Calculated properties

Experiment gives Ti3N4 (phase not stated) an optical gap of 0.93 eV. hybrid DFT (HSE06) gives Th3P4-type titanium(IV) nitride in I-43d a calculated E_gap of 1.04 eV.